Simulation summary

Crystal	Case	Method	Bader charge on the reacting Co atom in the transition state [e]
bare Co(0001)	reaction H2 → H* + H*, 0.84 nm² cell	r2SCAN+rVV10	-0.07